{"compound": "cubic La(111)/cubic SiGe(110)", "method": "r2SCAN+rVV10 with HSE06 band edges", "remark": "this method failed a lab check: a barrier's change between two metals on one substrate", "E_c − E_F at the interface [eV]": 0.59, "E_F − E_v at the interface [eV]": 0.42}
{"compound": "interface between Re(0001) and KBr(110) (rock salt type)", "method": "r2SCAN+rVV10 with HSE06 band edges", "E_c − E_F at the interface [eV]": 2.15}
{"compound": "cubic HfW2(100)/orthorhombic InPO4(011)", "method": "r2SCAN+rVV10 with HSE06 band edges", "remark": "this method failed a lab check: a barrier's change between two metals on one substrate", "E_c − E_F at the interface [eV]": 0.69, "E_F − E_v at the interface [eV]": 3.84}
{"compound": "cubic Cr(110)/SiC(110) (F-43m)", "method": "r2SCAN+rVV10 with HSE06 band edges", "remark": "this method failed a lab check: a barrier's change between two metals on one substrate", "E_c − E_F at the interface [eV]": 0.38, "E_F − E_v at the interface [eV]": 1.85, "measured": "Cr on SiC: Schottky barrier for electrons 1.2 eV (300 K, n-type, highest reported value)"}
{"compound": "a-B2O3/GaAs heterojunction", "method": "r2SCAN with hybrid band edges", "remark": "a learned potential made the glass; this method failed its lab check", "ΔE_c (B2O3 relative to GaAs) [eV]": 3.927, "ΔE_v (hole barrier) [eV]": 5.225}
{"compound": "YPd3/GaN(0001) stack", "method": "r2SCAN with HSE06 band edges", "remark": "this method failed its lab check", "E_c − E_F at the interface [eV]": 1.45, "E_F − E_v at the interface [eV]": 1.70}
{"compound": "tetragonal NbAs(001)/SiO2(001) (I-42d)", "method": "r2SCAN+rVV10 with HSE06 band edges", "remark": "this method failed a lab check: a barrier's change between two metals on one substrate", "E_c − E_F at the interface [eV]": 3.18, "E_F − E_v at the interface [eV]": 4.65}
{"compound": "tetragonal NbAs(001)/rhombohedral B(01-12)", "method": "r2SCAN+rVV10 with HSE06 band edges", "remark": "this method failed a lab check: a barrier's change between two metals on one substrate", "E_c − E_F at the interface [eV]": 1.17, "E_F − E_v at the interface [eV]": 0.88}